DFT results

crystal & space group & case & method & result \\
\hline
AlN & - & Au incorporated on the Al sublattice, S = 3/2 center, net charge +1, symmetry ~C3v & HSE06 & net spin on all the Al atoms 0.08 electrons; net spin on all the Au atoms 0.80 electrons; net spin on all the N atoms 2.12 electrons \\
alpha-Al2O3 & R-3c & La on Al's site next to Mg on Al's site, charge 0, spin 1/2, about C1 symmetry & PBEsol on HSE06 geometries & net spin on all the Al atoms 0.00 electrons; net spin on all the La atoms 0.04 electrons; net spin on all the Mg atoms 0.00 electrons; net spin on all the O atoms 0.96 electrons \\